Computed values

amorphous InZnO_x (In/Zn = 1/2), O atom (bonded to 2 In and 2 Zn; 2.71 Å from the defect) at an O vacancy with one H 4.2 Å away (charge -1; as H on metal; the missing O was bonded to 2 In and 2 Zn; the metals nearest to the vacant site are In at 1.6 Å, Zn at 2.0 Å, Zn at 2.5 Å, In at 3.1 Å and Zn at 3.3 Å) by r²SCAN (remark: such values missed their lab check; a learned potential made the glass; it may ionize in a larger cell; metals trap two of the electrons, and in HSE06 such forms are almost never as stable as charge +1) → quadrupole coupling C_Q of ¹⁷O -0.98 MHz, field-gradient asymmetry η 0.70
a-InGaZnO (In:Ga:Zn = 1:2:1), O atom (bonded to 1 In and 2 Ga; 3.77 Å from the defect) at interstitial H (charge -1; as a hydroxyl; nearest metals Ga at 2.3 Å, Ga at 2.4 Å, In at 2.5 Å, Ga at 2.6 Å and In at 2.9 Å) by LAK on r2SCAN geometries (remark: such values missed their lab check; a learned potential made the glass; metals trap two of the electrons, and in HSE06 such forms are almost never as stable as charge +1; includes a lasting rearrangement of the glass) → quadrupole coupling C_Q of ¹⁷O 4.79 MHz
a-InGaZnO (In:Ga:Zn = 5:1:3), O atom (bonded to 2 Ga and 2 Zn at 1.88 to 2.04 Å), defect-free, quenched sample 6 by HSE06 on r2SCAN geometries (remark: such values missed their lab check; a learned potential made the glass) → quadrupole coupling C_Q of ¹⁷O 1.73 MHz
amorphous InZnO_x (In/Zn = 1/3), O atom (bonded to 2 In and 2 Zn; 2.71 Å from the defect) at an O vacancy with one H 3.5 Å away (charge -1; as H on metal; the missing O was bonded to 1 In and 3 Zn; the metals nearest to the vacant site are Zn at 1.5 Å, Zn at 2.0 Å, Zn at 2.1 Å, In at 2.1 Å and In at 3.5 Å) by LAK on r2SCAN geometries (remark: such values missed their lab check; a learned potential made the glass; it may ionize in a larger cell; metals trap two of the electrons, and in HSE06 such forms are almost never as stable as charge +1) → quadrupole coupling C_Q of ¹⁷O -1.47 MHz
amorphous In-Ga oxide (In:Ga = 1:2), O atom (bonded to 3 Ga at 1.84 to 2.00 Å), defect-free, quenched sample 8 by r²SCAN (remark: such values missed their lab check; a learned potential made the glass) → quadrupole coupling C_Q of ¹⁷O 5.73 MHz, field-gradient asymmetry η 0.47
a-InGaZnO (In:Ga:Zn = 2:1:1), O atom (bonded to 3 In and 1 Ga; 2.56 Å from the defect) at interstitial H (charge +1; as a hydroxyl; nearest metals In at 2.5 Å, In at 2.5 Å, Ga at 2.5 Å, Ga at 2.5 Å and In at 2.9 Å) by r²SCAN (remark: such values missed their lab check; a learned potential made the glass) → quadrupole coupling C_Q of ¹⁷O 1.99 MHz, field-gradient asymmetry η 0.68
amorphous InZnO_x (In/Zn = 2/1), O atom (bonded to 3 In and 1 Zn; 3.69 Å from the defect) at interstitial H (charge -1; as H on metal; nearest metals In at 1.8 Å, In at 2.1 Å, In at 2.4 Å, Zn at 3.0 Å and Zn at 3.1 Å) by LAK on r2SCAN geometries (remark: such values missed their lab check; a learned potential made the glass; usually not the lowest form at this charge) → quadrupole coupling C_Q of ¹⁷O 3.86 MHz
amorphous InGaO_x (In/Ga = 1/1), O atom (bonded to 3 In and 1 Ga; 3.15 Å from the defect) at an O vacancy holding two H (charge 0; as two H on metals; the missing O was bonded to 3 In and 1 Ga; nearest metals In at 1.9 Å, In at 2.1 Å, Ga at 2.4 Å, In at 2.5 Å and In at 3.9 Å) by LAK on r2SCAN geometries (remark: such values missed their lab check; a learned potential made the glass) → quadrupole coupling C_Q of ¹⁷O -2.22 MHz